Calculated properties

rev-vdW-DF2//r²SCAN+rVV10 run on YF3(010) with one added YF3 unit, reaction Y(acac)* + F* + Hacac(g) → Y(acac)2* + HF(g) at the added Y atom (originally bonded to 6 F), 1.66 nm² supercell (remark: not checked against measurements) finished: reaction energy of the ligand's uptake = 0.19 eV
GGA-PBEsol run on (101)-oriented alpha-cristobalite SiO2 with 4.9 Q3 Si-OH surface sites per nm², band of the O-H stretch of weakly hydrogen-bonded OH bonded to Si (one mode per cell) at the reacting site after the step O-Ru(C5H5)(CO)2* + H2O → O-Ru(OH)(CO)2* + CpH (earlier: RuCpEt(CO)2 binds at O-H and loses Et as C2H6), 1.6 nm² surface cell (remark: such values missed their lab check in r2SCAN+rVV10; the product may have lower forms) finished: harmonic wavenumber = 3538 cm-1
HSE run on C-site O near the boundary between SiO2 and polar-face 4H-SiC, in 4H-SiC at a depth of 0.5 Å from its Si-face (0001) interface with SiO2 (no. 1), 4 Si in the site's first shell (remark: one site in one model; its depth differs with its charge; this method missed its lab check) finished: transition level above valence band of amorphous SiO2 (+1/0) = 4.15 eV, transition level below conduction band of amorphous SiO2 (+1/0) = 3.32 eV
r²SCAN+rVV10 run on rock-salt ZnO with 4.17% La substitution and 2.08% compensating cation vacancies (both per cation site), zero external stress, random alloy modelled by one Zn45La2O48 SQS (remark: this method missed its lab check) finished: energy relative to the wurtzite phase = 148.6 meV per formula unit
HSE run on interstitial H near the interface of SiO2 on the polar faces of Al0.25Ga0.75N, amorphous SiO2 on Al0.25Ga0.75N(0001) (metal polarity), interface 1, 1.0 Å into the SiO2, with 1 O bond(s) at charge +1 and 1 Ga bond(s) at charge -1 (remark: one site in one model; shallow levels aren't counted) finished: stable charge with the Fermi level at the VBM of Al0.25Ga0.75N = 1 e, stable charge with the Fermi level at the CBM of Al0.25Ga0.75N = -1 e
r²SCAN+rVV10 on rev-vdW-DF2 geometries run on clean β-Ga2O3 (010) surface, ordered monolayer of the amine C10H6F17N (R-NH2 → RNH2*, R = 1H,1H,2H,2H-perfluorodecyl), Γ = 2.91 molecules nm⁻², 2/cell (remark: this kind of calculation missed its lab check; such changes were mostly too negative) finished: change in work function on coating (the step in the vacuum level, with no band bending) = -1.35 eV
r²SCAN ΔSCF run on wurtzite AlN (P63mc, No. 186), substitutional gold impurity at the aluminum site, charge -2, atom: N with 3 Al at 1.81 Å and 1 Au at 2.29 Å, 2.3 Å from the defect (remark: such values missed their lab check) finished: core-level N 1s binding-energy shift (relative to the perfect crystal) = -2.04 eV, initial-state part of the N 1s shift (relative to the perfect crystal) = -1.71 eV, final-state (screening) part of the N 1s shift (relative to the perfect crystal) = -0.33 eV
r²SCAN on HSE06 geometries run on monoclinic HfO2 (P21/c, No. 14), substitutional sulfur impurity at the oxygen site paired with a substitutional magnesium impurity at the hafnium site, charge -1, spin 1/2, on the O site with 3 Hf at a mean 2.08 Å, about C1 symmetry, nucleus: S with 1 O at 2.31 Å, 1 Mg at 2.36 Å and 3 Hf at 2.47 to 2.88 Å, part of the defect and with the most spin (remark: this charge is never the stable one) finished: quadrupole coupling eQVzz/h of ³³S = -32.1 MHz, net spin on the atom (in its Voronoi cell) = 0.479 electrons
ωB97X-V run on product complex (PC) for the ligand exchange WHCl4(g) + AlH3(g) → WH2Cl3(g) + AlH2Cl(g), spin-1/2 state finished: Al-Cl distance (bond that the reaction forms) = 2.10 Å, Al-Cl Mayer bond order (bond that the reaction forms) = 1.18
r²SCAN run on In-Ga-Zn oxide (amorphous, 4:2:3 metal atomic ratio), Zn atom (bonded to 4 O; to 5 O without the defect; 2.06 Å from the defect) at an O vacancy (charge 0; the missing O was bonded to 2 In and 2 Zn; nearest metals Zn at 1.8 Å, In at 1.9 Å, Zn at 2.1 Å, In at 2.4 Å and Ga at 3.4 Å) (remark: such values missed their lab check; a learned potential made the glass) finished: quadrupole coupling C_Q of ⁶⁷Zn = 24.5 MHz, field-gradient asymmetry η = 0.22
r²SCAN run on GaN (P63mc, No. 186), Ni substituting for Ga at an undissociated basal screw dislocation, Burgers vector 1/3⟨11-20⟩, line along ⟨11-20⟩, core structure: shuffle set, in the middle of a six-membered ring, one defect per 12.7 Å of line (remark: not checked against measurements) finished: transition level above the bulk valence band (+2/0, at the core) = 0.30 eV, transition level above the bulk valence band (0/-1, at the core) = 1.02 eV, transition level above the bulk valence band (0/-1, in the bulk) = 1.52 eV
r²SCAN on r²SCAN+rVV10 geometries run on OH-terminated amorphous Al2O3 (7.2 OH nm⁻²), surface O atom (bonded to 2 Al; accepting an H bond from N; 1.0 Å below the adsorbate-free surface's top heavy atom) beside reacted Ta(NtBu)(NEt2)3 (turned into C16H41N4Ta (with H2 from the slab, on O)), coverage 0.45 × 10¹⁴ cm⁻² (remark: one small patch, and a learned potential made the glass; the surface is metastable, as it has a lower form; other products may be lower) finished: Bader charge of O (ground state) = -1.60 e, Bader charge of O (with the core hole, counting its charge) = -0.90 e